Calculated properties

At the r²SCAN level, an O atom (bonded to 1 Ga and 2 Zn; 3.47 Å from the defect) at interstitial H (charge +1; as a hydroxyl; nearest metals In at 2.5 Å, Zn at 2.6 Å, Zn at 2.8 Å, Ga at 2.9 Å and Zn at 3.2 Å) in a-InGaZnO4 at a low density of 5.53 g/cm³ (remark: not checked against measurements; a learned potential made the glass; without the cell's charged background, about 0.2 eV higher per unit of positive charge; with the core hole its sign may differ) shows an initial-state ΔBE(O 1s) vs. the O mean in the defect-free film of -0.12 eV and an initial-state chemical shift of the O 1s XPS binding energy from the same atom's defect-free value of -0.01 eV.